First-principles data

gaseous SiF(OH)2, name: fluorodihydroxosilicon
functional: ωB97X-D3(BJ)
zero-point energy: 0.839 eV
lowest harmonic wavenumber: 163 cm-1
highest harmonic wavenumber: 3917 cm-1

gaseous GeF(NH2), name: amidofluorogermanium
functional: ωB97X-D3(BJ)
zero-point energy: 0.751 eV
lowest harmonic wavenumber: 252 cm-1
highest harmonic wavenumber: 3706 cm-1